Computed values

- NaLaSn2O6 (Fm-3m), 2.5 GPa: r2SCAN0 calculated band gap 4.97 eV
- Ga6Se5S, sheet: HSE06@PBE calculated band gap 2.85 eV
- GaAlSe3 (C2/m), at 1 GPa: vdW-DF-cx calculated band gap 0.21 eV
- RbAu4Tl6 (P-6m2): r2SCAN+D4 calculated band gap 0.00 eV
- CrMoN2 (P-3m1), +1.2% isotropic strain within the (0001) plane: PBEsol (remark: doubtful) calculated band gap 0.00 eV
- FeNiB (Fmmm): optB88-vdW calculated band gap 0.00 eV
- Na2TaNbO6 (R3): GW (G₀W₀@PBE) calculated band gap 4.15 eV
- Mg2CdO3 (Immm), (001) in-plane biaxial strain of +3%, no out-of-plane cell relaxation: PBEsol calculated band gap 1.45 eV
- TaMo2C3 (P-6m2), uniaxial strain ε = -1.6% along [0001]: PBE calculated band gap 0.00 eV
- In2GaSb3 (P3m1), -1% uniaxial strain along [0001]: PBEsol calculated band gap 0.00 eV
- CaAl2HfO6 (R32): LDA calculated band gap 3.97 eV
- zinc(II) selenide: GW (G₀W₀@PBEsol) calculated band gap 2.33 eV [experiment: band gap = 2.6 eV (0 K)]
- RuNbO4 (Cmmm), +2.4% biaxial strain in the (001) plane, other dimensions held: r2SCAN calculated band gap 0.00 eV
- Zn2SnGeO6 (R3), +2% isotropic strain within the (0001) plane: PBE calculated band gap 1.04 eV
- InScN2 (Cm): GW (G₀W₀@PBEsol) calculated band gap 2.27 eV
- Cd4SSe2Te (Pmm2), uniaxial strain ε = +1% along [010]: HSE06 calculated band gap 1.15 eV